Computed values

## monoclinic ZrO2 (space group P21/c), Sn on Zr's site, charge +1, spin 1/2, about C1 symmetry, nucleus: Zr with 7 O at 2.04 to 2.25 Å, 2.22 Å from the atom with the most spin
HSE06 results
remark: the isotropic part is numerically unsure by about 3 MHz; the isotropic part lacks core polarization
⁹¹Zr isotropic hyperfine coupling constant: 10.2 MHz

## α-cristobalite SiO₂(101) with 4.9 Q³ silanols/nm², O atom (in Cl3H2HfO3Si; bonded to Si and Hf) of the adsorbed product of the step Hf-O-H* + SiCl4 → Hf-O-SiCl3* + HCl (earlier: HfCl4 binds at O-H and loses Cl as HCl, then H2O replaces the grafted group's Cl with OH, releasing HCl (three times)), coverage 0.61 per nm²
PBEsol ΔSCF on r²SCAN+rVV10 geometries results
remark: its lab check passed, but had no case like this; the product may have lower forms
O 1s binding energy (referenced to the vacuum level of the adsorbate-free surface, calibrated to one measured line): 537.36 eV
O 1s BE shift from the substrate signal: -0.58 eV